First-principles data

| Compound | Symmetry | Case | Method | Remark | Result |
|---|---|---|---|---|---|
| ZrIrPtZn | I-4m2, no. 119 | substitutional hafnium impurity at the zirconium site (Hf_Zr), site fraction 1/8 | LDA | doubtful: it includes the strain energy of another functional's geometry | substitution energy -0.2 eV |
| Cd4SSe3 | Amm2, no. 38 | neutral missing cadmium atom (v_Cd) (next to 2 S and 2 Se), 32-atom supercell, elemental reference states | LDA | doubtful: it includes the strain energy of another functional's geometry | formation energy 3.7 eV |
| GaSiGe2C3N | Pm, no. 6 | - | HSE06 | - | calculated band gap 3.1 eV |
| Rb2ZrBrCl5 | I4mm | - | LDA | - | calculated band gap 3.2 eV |
| 2H-CrS2 | - | - | HSE06 | - | calculated widest gap near the Fermi level 0.923 eV; calculated gap between filled and empty levels 0.923 eV |
| (0001)-oriented TiMo4 surface | R-3m, no. 166 | 13.6 Å thick layer | r2SCAN | - | surface energy 3.0 J/m2 |
| CrZnSF5 | P1, no. 1 | - | HSE06 | - | lattice constant a 6.321 Å; lattice constant b 6.945 Å; lattice constant c 7.192 Å |
| (11-20)-oriented Cd3STe2 surface | P3m1, no. 156 | 6.6 Å thick layer | HSE06 | - | calculated band gap 2.3 eV |
| AuInTe4 | P-1, no. 2 | - | MACE-MPA-0 (machine-learned potential) | - | bulk modulus 30 GPa |
| (11-20)-oriented LiBa2AgP2 surface | P-6m2, no. 187 | 8.9 Å thick layer | N12 | - | calculated smallest direct gap 0.787 eV |
| (110)-oriented Sc5RuPd4 surface | P4/mmm, no. 123 | 6.9 Å thick layer | HSE06 | doubtful: it includes the strain energy of another functional's geometry | surface energy 1.5 J/m2 |
| monoclinic MgWO4 | - | substitutional molybdenum impurity at the magnesium site (Mo_Mg), site fraction 1/4 | r2SCAN | doubtful: two programs disagree under PBEsol | largest spin moment on one atom 1.869 μB |
| Ba2Ca2SbBiS | I4mm, no. 107 | - | MACE-MPA-0 (machine-learned potential) | - | elastic constant C44 12.77 GPa; Poisson's ratio (Hill average) 0.224; longitudinal speed of sound in a polycrystal 3.455 km/s; transverse speed of sound in a polycrystal 2.060 km/s; elastic Debye temperature 204.5 K |
| MgRhSb | F-43m | In substituting for Mg, 1 in 8 | r2SCAN | - | substitution energy 0.4 eV |
| (001)-oriented GdLuO3 surface | Pnma, no. 62 | 8.4 Å thick layer | HISS | - | calculated band gap 5.1 eV |
| SnCSi6 | I212121, no. 24 | - | GFN1-xTB (tight binding) | doubtful: the cell and its end members may not have kept one structure | energy of mixing from CSi3 and SnSi3 in the P-4m2 structure -16.67 meV/atom |
| Ba2Sr2Bi2S | I4/mmm, no. 139 | - | LDA | - | formation energy -1.3 eV/atom |
| Ag2HfCl6 | P-31m, no. 162 | - | SevenNet-l3i5+D3(BJ) (machine-learned potential) | - | bulk modulus 17 GPa |
| IrCoNi2Al4 | I4mm, no. 107 | neutral missing aluminum atom (v_Al) (site 1 of 2), 32-atom supercell, elemental reference states | MACE-MPA-0 (machine-learned potential) | - | formation energy 2.5 eV |
| Fe7Ni3 | - | (100)-oriented slab, ~13 Å thick ({110} of the parent cubic lattice) | BLYP | - | magnetic moment 2.0 μB/atom |
| FeZn | P4/mmm, no. 123 | - | HISS | - | calculated band gap 0.0 eV |
| (110)-oriented Sc8C2O surface | C2/m, no. 12 | 11.2 Å thick layer | r2SCAN | - | mean distance to the nearest neighbour 2.198 Å; distance between the film's outermost nuclei 10.03 Å; shortest distance between two atoms 2.115 Å |
| (11-20)-oriented TlAsTe2 surface | R3m, no. 160 | 10.4 Å thick layer | r2SCAN+rVV10 | - | ionization potential 4.9 eV |
| Cr4Ni | Fmmm, no. 69 | - | r2SCAN | - | volume 11 Å³/atom |
| NaLiBa2Nb4O12 | I4/mmm, no. 139 | - | r2SCAN | - | density of states within about 0.4 eV of the Fermi level 0.179 states/eV per atom |
| HfVSnS6 | Cm | - | N12 | - | largest spin moment on one atom 0.957 μB |
| CuSbSF2 | Cmcm, no. 63 | - | PBEsol | - | volume 17 Å³/atom |
| TiMoSiGe | Pmm2, no. 25 | substitutional arsenic impurity at the germanium site (As_Ge), site fraction 1/8 | HISS | - | density of states within about 0.4 eV of the Fermi level 0.414 states/eV per atom |
| LiH4AsCO3 | P21/c, no. 14 | - | r2SCAN+rVV10 | - | calculated band gap 5.1 eV |
| Y6In2C | Fm-3m, no. 225 | substitutional nitrogen impurity at the carbon site (N_C), site fraction 1/4 | r2SCAN+SOC | doubtful: it includes the strain energy of another functional's geometry | substitution energy -1.9 eV |
| Cs2KCrBr6 | Fm-3m, no. 225 | neutral missing bromine atom (v_Br), 30-atom supercell, elemental reference states | HSE06 | doubtful: it includes the strain energy of another functional's geometry | formation energy 1.5 eV |
| (100)-oriented Nb2Ti3C5 surface | C2/m, no. 12 | 17.8 Å thick layer | v2-sregTM | - | work function 4.0 eV |